Computed values

crystal	space group	system	theory	remark	highest-frequency Γ mode without LO–TO splitting [cm-1]
trigonal Hf2SnSe6	P-3m1	under biaxial strain of +1.5% in the (0001) plane	rVV10	without LO-TO splitting	237